Calculated properties

With r2SCAN, we obtain for the L12 MnPd₃ (111) surface (8.9 Å slab) an E_vac − E_F of 4.7 eV.